First-principles data

Formula	Space group	Method	Remark	Result	expt.
Cr2O5V	No. 14	r2SCAN+U	-	heat of formation -2.39 eV atom⁻¹	-
Fe2O4Si	No. 122	HSE06	-	maximum local magnetic moment 3.37 Bohr magnetons; Js 0.00 T; E(lowest non-FM order) − E(FM) -22 meV per magnetic atom	Fe2O4Si (fayalite, Pnma): ordered moment 3.83 μB (for Fe, 35 K, M2 site, neutron diffraction)
(211)-oriented CoGaMn2 surface	No. 136	r2SCAN	-	surface formation energy 1.79 J/m²	-
As3MoNi3	No. 38	r2SCAN+rVV10	-	average volume per atom 14.0 Å^3/atom	-
SrTiTeO5	P63	the learned potential PET-MAD, at its own relaxed structure and not DFT's	-	volume after relaxation with a machine learning potential 13.59 Å^3/atom; ML-potential energy of formation for structures optimised with the same potential -2.478 eV atom⁻¹; MLIP energy above competing phases (MLIP-relaxed structures) 96 meV atom⁻¹	-
O5RuZn3	No. 194	r2SCAN	-	heat of formation -1.29 eV atom⁻¹	-
AlIrS5Sr2	No. 13	r2SCAN	-	magnetization M 0.00 μ_B/atom	-
PF3	P212121	r2SCAN+rVV10	-	heat of formation -2.51 eV atom⁻¹	-
2H-CrS2	-	r2SCAN	-	heat of formation -0.69 eV atom⁻¹	-
La2MnO6Sr	No. 14	r2SCAN+U	-	volumetric mass density 6.24 g/cm3; E_hull (compound itself excluded from the hull) 43 meV atom⁻¹	-
AgO3Zr	No. 2	r2SCAN	-	theoretical bandgap energy 0.00 eV	-
HfZn3	No. 164	r2SCAN	-	shear modulus μ 43 GPa; elastic modulus 114 GPa	-
GdLuO3	No. 62	r2SCAN	-	compression modulus 160 GPa	-
FeHfZrS5	P4/nmm	r2SCAN+rVV10	-	volumetric mass density 5.21 g/cm3; E_hull (compound itself excluded from the hull) 300 meV atom⁻¹; atomisation energy per atom 5.31 eV atom⁻¹; density of states at the Fermi energy 0.33 per eV per atom	-
Mn2GeWO6	P21/c	r2SCAN+U	-	volumetric mass density 7.35 g/cm3; E_hull (compound itself excluded from the hull) 112 meV atom⁻¹	-
ZnIrMoS4	Imm2	r2SCAN	-	maximum local magnetic moment 1.42 Bohr magnetons; Js 0.00 T	-
HfSbTc	No. 216	r2SCAN	-	volumetric mass density 10.38 g/cm3; E_hull (compound itself excluded from the hull) 297 meV atom⁻¹; atomisation energy per atom 5.23 eV atom⁻¹; density of states at the Fermi energy 1.43 per eV per atom	-
AgSbSe	No. 2	r2SCAN+rVV10	-	heat of formation -0.08 eV atom⁻¹	-
KMoNbO6	No. 100	HSE06	-	theoretical bandgap energy 1.71 eV	-
O6SnSr2W	No. 148	r2SCAN	-	heat of formation -2.62 eV atom⁻¹	-
Cs5GeH3N2O3	No. 12	r2SCAN	-	average volume per atom 21.6 Å^3/atom	-
AsMn13Pd7	No. 44	r2SCAN	the magnetic order is undecided	maximum local magnetic moment 3.99 Bohr magnetons; Js 0.15 T; absolute value of the spin polarization at EF 10 %; E(lowest non-FM order) − E(FM) -280.2 meV per magnetic atom	-
RhVS4	P41	r2SCAN+rVV10	-	theoretical bandgap energy 0.94 eV	-
AlN6Ta3	No. 63	r2SCAN	-	volumetric mass density 8.95 g/cm3; E_hull (compound itself excluded from the hull) 119 meV atom⁻¹; atomisation energy per atom 6.85 eV atom⁻¹	-